Computed values

r²SCAN predicts that Zn₂SbFe₃O₈ (space group R3̄m) has a DOS near EF (about ±0.4 eV) of 0.268 states/eV per atom, a spin polarisation in the vicinity of the Fermi level of -98.82 %, a polycrystalline shear modulus in the Voigt-Reuss-Hill approximation of 55.21 GPa, a Young's modulus (Voigt–Reuss–Hill average) of 149.1 GPa, a single-crystal elastic constant C11 of 230.2 GPa and a single-crystal elastic constant C12 of 141.9 GPa.
GGA-PBEsol gives Hf9Ta2NbO3 (space group P-3m1) (-2.25% uniaxial strain along [0001], other dimensions held) a DOS near EF (about ±0.4 eV) of 0.671 states/eV per atom, a strain energy Es of 8.969 meV per atom and an axial stress under uniaxial loading (tensile positive) of -7.367 GPa.
GGA-PBEsol predicts that AlMg₃Pd₄ (space group P4/mmm) (P4/mmm-ordered, unlike-pair fraction 50%) has a DOS near EF (about ±0.4 eV) of 0.363 states/eV per atom and an E − E(Im3̄m ordering) of -4.988 meV per atom.
r²SCAN predicts that Al₃Zr₅ (space group I4/mcm) (-1.5% [001] uniaxial strain) (remark: doubtful: the average over energy may be far from the value at the Fermi level itself, and can even change the other way) has a DOS near EF (about ±0.4 eV) of 1.030 states/eV per atom.
GGA-PBEsol predicts that TaNb2MoC4 (space group P-1) (P-1 order) (remark: doubtful: the cells may differ in a second way, such as a distortion that only some of them made, so their differences needn't come from the stated change) has a DOS near EF (about ±0.4 eV) of 0.321 states/eV per atom and an E − E(C2/m ordering) of -4.107 meV per atom.
LDA gives Ga₈Ni₃CoSr₄ (space group Cm) a DOS near EF (about ±0.4 eV) of 0.570 states/eV per atom.
r²SCAN predicts that Al₃Sc₂SiGe (space group P1̄) ((001) biaxial strain, ε = +1.5%) has a DOS near EF (about ±0.4 eV) of 0.294 states/eV per atom, a strain energy Es of 5.196 meV per atom and a ⟨σ∥⟩ (tension positive) of 3.024 GPa.
TM predicts that W₃NbS₅Te₃ (space group P3m1) has a DOS near EF (about ±0.4 eV) of 0.288 states/eV per atom.
HSE predicts that ordered Al₀.₆₂₅Ga₀.₃₇₅P₀.₅As₀.₅ (space group P1) (-4.5% [100] uniaxial strain, lateral dimensions fixed) has a DOS near EF (about ±0.4 eV) of 0.165 states/eV per atom, a strain energy Es of 17.57 meV per atom and an axial stress under uniaxial loading (tensile positive) of -7.854 GPa.
LDA gives Pt₅S₅O₃ (space group Cm) a DOS near EF (about ±0.4 eV) of 0.376 states/eV per atom.
r²SCAN predicts that Nb12O29 (space group C2/m) (+0.8% biaxial strain in the (100) plane) has a DOS near EF (about ±0.4 eV) of 0.178 states/eV per atom, a strain energy Es of 1.596 meV per atom and a ⟨σ∥⟩ (tension positive) of 2.257 GPa.
LDA predicts that Sn₃WS₄Te₄ (space group P6̄m2) (cell parameters taken from WMo₃S₄Te₄) has a DOS near EF (about ±0.4 eV) of 0.434 states/eV per atom.
r²SCAN predicts that ordered Zr₂ZnIn₀.₂₅Ga₀.₇₅ (space group Immm) has a DOS near EF (about ±0.4 eV) of 0.659 states/eV per atom.
r²SCAN gives PtPdB (space group Cm) a DOS near EF (about ±0.4 eV) of 0.250 states/eV per atom and an E − E(Pmn21 ordering) of 2.403 meV per atom.
LDA predicts that AuAgV₄S₈ (space group Cm) (at a pressure of 1.5 GPa) has a DOS near EF (about ±0.4 eV) of 0.584 states/eV per atom.
r²SCAN gives WCrZr₁₀ (space group P1̄) ((001) biaxial strain, ε = -1.6%) a DOS near EF (about ±0.4 eV) of 1.274 states/eV per atom, a strain energy Es of 5.694 meV per atom and a ⟨σ∥⟩ (tension positive) of -2.729 GPa.
r²SCAN predicts that AuAgMo₁₆ (space group C2/m) has a DOS near EF (about ±0.4 eV) of 0.817 states/eV per atom.
BEEF-vdW predicts that Sr6FeCoC8 (space group P-1) (on the lattice of Ba6FeCoC8) has a DOS near EF (about ±0.4 eV) of 0.426 states/eV per atom, a spin polarisation in the vicinity of the Fermi level of -25.83 % and a largest on-site spin moment of 1.304 μ_B.
AM05 gives ordered Sc₃Sn₀.₅Ge₀.₅Te₂ (space group C2/m) a DOS near EF (about ±0.4 eV) of 0.491 states/eV per atom.
optB88-vdW predicts that In2Sb2B3N7 (space group Imm2) has a DOS near EF (about ±0.4 eV) of 0.144 states/eV per atom.
r²SCAN gives Co₉WTa₂ (space group R3m) ((101̄0) biaxial strain, ε = +0.5%) a DOS near EF (about ±0.4 eV) of 0.834 states/eV per atom, a strain energy Es of 0.907 meV per atom and a ⟨σ∥⟩ (tension positive) of 2.663 GPa.
r²SCAN predicts that Cr₆ZrGe₆ (space group P6/mmm) (-1.5% [0001] uniaxial strain) has a DOS near EF (about ±0.4 eV) of 0.744 states/eV per atom, a strain energy Es of 3.927 meV per atom and an axial stress under uniaxial loading (tensile positive) of -6.094 GPa.
BEEF-vdW predicts that W₇BaO₉ (space group P4/mmm) (cell parameters taken from BaNb₇O₉) has a DOS near EF (about ±0.4 eV) of 0.609 states/eV per atom.
vdW-DF2 gives Ni₉TiZrY (space group R3m) ((0001) biaxial strain, ε = +2%) a DOS near EF (about ±0.4 eV) of 1.118 states/eV per atom.